1. PdZrMoSe6 (Cm), neutral Se vacancy (site 1 of 6), 27-atom cell: rVV10 density of states within about 0.4 eV of the Fermi level 0.344 states/eV per atom
2. Mg₂Ag₅Cu (Pbam, #55), neutral Ag antisite on the Mg site, 32 atoms per supercell: r²SCAN density of states within about 0.4 eV of the Fermi level 0.271 states/eV per atom
3. Ti₅Pt₃ (Cmmm, #65), neutral vacancy on the Ti sublattice (site 1 of 3), 32 atoms per supercell: HSE06 density of states within about 0.4 eV of the Fermi level 0.799 states/eV per atom
4. SrMg4AgZn2 (R-3m), Cd substituting for Ag, 25% Cd: r2SCAN+SOC density of states within about 0.4 eV of the Fermi level 0.387 states/eV per atom
5. Cr₃Ni (Pm-3n, #223), Pt substituting for Ni, 1-in-8 replacement: optB88-vdW density of states within about 0.4 eV of the Fermi level 1.400 states/eV per atom
6. ScCoNiGa (F-43m, #216), neutral Co antisite on the Sc site, 32 atoms per supercell: HSE06 density of states within about 0.4 eV of the Fermi level 0.235 states/eV per atom, spin polarisation near the Fermi level 54.99 %, net spin moment of the cell 14 μB, largest spin moment on one atom 2.322 μB
7. LaPd5Ag2 (C2/m), Pt substituting for Pd (next to 4 Ag, 2 La and 6 Pd), 1 in 20: GGA-PBEsol density of states within about 0.4 eV of the Fermi level 0.419 states/eV per atom
8. CoAu₃Cu₂Sn₆ (C2/m, #12): HISS density of states within about 0.4 eV of the Fermi level 0.287 states/eV per atom
9. LaNiAuSn₂ (Cmme, #67): SG4 density of states within about 0.4 eV of the Fermi level 0.434 states/eV per atom
10. Zr₂WMoS₈ (Pm, #6), Hf substituting for Zr (site 2 of 2), 1-in-8 replacement: rVV10 density of states within about 0.4 eV of the Fermi level 0.598 states/eV per atom
11. Y₄AlCl₅ (P-1, #2), neutral vacancy on the Cl sublattice (site 3 of 3), 30 atoms per supercell: LDA density of states within about 0.4 eV of the Fermi level 0.473 states/eV per atom
12. Sr5Bi3O (Fmmm), neutral Sr vacancy (site 3 of 3), 36-atom cell: HISS density of states within about 0.4 eV of the Fermi level 0.173 states/eV per atom
13. Ta₂V₃Ni (R-3m, #166), neutral vacancy on the Ni sublattice, 24 atoms per supercell: HSE06 density of states within about 0.4 eV of the Fermi level 0.831 states/eV per atom
14. Zr₅Al₃ (I4/mcm, #140): MS-PBEl density of states within about 0.4 eV of the Fermi level 1.075 states/eV per atom
15. WAl₅ (P6₃22, #182), Cu substituting for W, 1-in-6 replacement: r2SCAN+rVV10 density of states within about 0.4 eV of the Fermi level 0.271 states/eV per atom
16. AuCuIn₄ (P4/mmm, #123): optB88-vdW density of states within about 0.4 eV of the Fermi level 0.354 states/eV per atom